Computed values

hydroxylated ZrO2(-111) of the monoclinic phase, with 4.5 bridging OH groups per nm², reaction O-H* + Zr(MeCp)2Me(OMe) → O-Zr(MeCp)2(OMe)* + CH4 (first ligand exchange), slab area 1.33 nm² per cell
functional: transition-state theory on r²SCAN+rVV10
remark: this method missed its lab check on barriers
log10 of the rate constant (s⁻¹) for reaction from the adsorbed state at 100 °C: 6.6
log10 of the rate constant (s⁻¹) for reaction from the adsorbed state at 200 °C: 8.0
log10 of the rate constant (s⁻¹) for reaction from the adsorbed state at 300 °C: 8.9
log10 of the rate constant (s⁻¹) for reaction from the adsorbed state at 400 °C: 9.5

gas-phase reaction of MoBr4 with H2O giving the oxidative-addition product MoH(OH)Br4
functional: transition-state theory with Eckart tunneling on PBE0-D3(BJ)//ωB97X-D3(BJ)
remark: the same calculation in ωB97M-V missed its lab check on rates; a lower saddle may exist; needs a change of spin, so may be far slower; another path, which needs no crossing of spins, may set the rate; may be far slower at low pressure
log10 of the singlet-channel high-pressure limiting rate coefficient in cm³ molecule⁻¹ s⁻¹ at 100 °C: -41.9
log10 of the singlet-channel high-pressure limiting rate coefficient in cm³ molecule⁻¹ s⁻¹ at 200 °C: -35.8
log10 of the singlet-channel high-pressure limiting rate coefficient in cm³ molecule⁻¹ s⁻¹ at 300 °C: -31.8
log10 of the singlet-channel high-pressure limiting rate coefficient in cm³ molecule⁻¹ s⁻¹ at 400 °C: -29.0

Cu(C5HF6O2)(H2O)4⁺ (aq), octahedral, doublet, ligand bound by 2 carbonyl O; ligand, in any protonation state: hexafluoroacetylacetonate
functional: B3LYP-D4/C-PCM with no outer waters
Cu–O_carbonyl distance to the ligand: 1.973 angstrom
shortest copper–water bond length: 2.035 angstrom
length of the longest copper–water bond: 2.353 angstrom

diffusion of the pair of substitutional Ru and a vacancy on Cu sites along the (112)[1-10] symmetric tilt grain boundary in θ-CuAl2
functional: DFT (r2SCAN)
remark: not checked against measurements; a path might leave an antisite behind; a lower path may exist
migration barrier Em, [1-10] direction: 2.72 eV
migration barrier Em, [11-1] direction: 2.72 eV
migration barrier along the easiest direction, referenced to bulk: 0.85 eV
migration barrier in the easiest direction minus the bulk's, plus the segregation energy: -0.72 eV

initial complex of NbI5 with Al(CH3)2Cl on the gas-phase ligand-exchange pathway to NbClI4 + Al(CH3)2I, singlet spin state
functional: ωB97X-D3(BJ)
length of the Nb–I bond that is cleaved in the reaction: 2.76 angstrom
Mayer bond order of the Nb–I bond broken in the reaction: 0.93
length of the Al–Cl bond that is cleaved in the reaction: 2.15 angstrom
Mayer bond order of the Al–Cl bond broken in the reaction: 1.00
Nb-Cl bond distance (bond that forms during the reaction): 4.30 angstrom
Mayer bond order of the new Nb–Cl bond made by the reaction: 0.03

beta-Ga2O3 [C2/m], Be on Ga's site next to S on O's site, charge 0, spin 1/2, on the Ga site with 4 O at a mean 1.84 Å and the O site with 3 Ga at a mean 1.91 Å, about Cs symmetry, nucleus: O with 3 Ga at 1.84 to 1.95 Å, 2.89 Å from the atom with the most spin, mean of 2 alike
functional: hybrid DFT (HSE06)
remark: this charge is never the stable one
¹⁷O HFC principal value Aii (lowest in magnitude): -7.10 MHz
¹⁷O principal hyperfine coupling constant (middle by magnitude): -7.50 MHz
¹⁷O principal hyperfine coupling constant (largest in magnitude): -27.9 MHz
core spin-polarisation contribution to A_iso(¹⁷O): 5.43 MHz

pristine Mo(110) slab, band of the symmetric Ru-C stretch of CH bonded to two C and Ru (mixed with the symmetric Mo-Ru stretch of Ru bonded to five C and four Mo; one mode per cell) at the reacting site after the step RuCp2 → Ru(C5H5)* + C5H5*, supercell cross-section 1.1 nm²
functional: r²SCAN+rVV10
remark: the product may have lower forms
average length of the stretching bonds: 2.312 angstrom
Cartesian harmonic force constant k coupling the two atoms along their bond: 3.2 eV/Å²
assigned motion's contribution to the vibrational band: 60 %

second saddle point on the aqueous HF cleavage path of the Si-Si bond of SiF3-SiH(SiH3)2 (cluster model of silicon), 3 further explicit waters, etchant at 1 mol/L, associative path; at this point: Si-Si breaks
functional: B3LYP-D4/C-PCM
Si(central)–Si(leaving) bond length: 3.302 angstrom
imaginary frequency magnitude: 84 1/cm